First-principles data

Task: estimate the hybrid DFT (HSE06) result for near-interfacial V_O in an amorphous HfO2/InGaZn4O7 bilayer, both layers amorphous (d = 0.2 Å from interface 1 into a-HfO2, first shell 2 Hf / 1 Zn) (remark: one site in one model).
Answer: net spin polarization N↑ − N↓ in charge state +1 1 μB, shortest distance between neighbouring atoms across the vacancy, Hf-Zn, charge state +1 3.46 Å and maximum Hirshfeld spin moment on a single atom (Zn), charge state +1 0.29 μB

Q: What does hybrid DFT (HSE06) give for an interface-adjacent O vacancy for o-Hf0.5Zr0.5O2(100) on a-SiO2 (5.8 Å deep in the a-SiO2 layer measured from interface 2, bonded to 2 Si) (remark: one site in one model)?
A: The net spin polarization N↑ − N↓ in charge state +2 is 0.00 μB and the shortest Si-Si distance across the vacancy in charge state +2 is 3.68 Å.